Q: What does LAK with a full core hole on r²SCAN geometries give for an O atom (neighbours Ga at 1.85 Å (which has 4 O), In at 2.19 Å (6 O), In at 2.23 Å (6 O), In at 2.63 Å (6 O); 3.93 Å from the defect) at an O vacancy (charge +2; the missing O was bonded to 2 Ga and 1 Zn; nearest metals Ga at 2.3 Å, Zn at 2.4 Å, Ga at 2.4 Å, Ga at 3.1 Å and In at 3.5 Å) in InGaZnO4 with an amorphous structure (remark: such values missed their lab check; a learned potential made the glass)?
A: The O K-edge NEXAFS onset shift referenced to the same atom without the defect is 0.44 eV and the centre-of-gravity shift of the O K-edge absorption spectrum with respect to the same atom in the defect-free cell is -0.13 eV.